formula & space group & functional & result \\
\hline
Mg2HfVO6 & P1 & r²SCAN+U & electron m* at 13° relative to [1$\bar{1}$1] 3.3 m₀; electron m* at 13° relative to [11$\bar{1}$] 6.1 m₀; electron m* at 14° relative to [1$\bar{1}$$\bar{1}$] 19 m₀ \\
intermetallic RbKNaBi & P6$_3$mc & r²SCAN+rVV10 & m$_e$* in the ab plane 0.10 m₀; electron effective mass along c 0.14 m₀ \\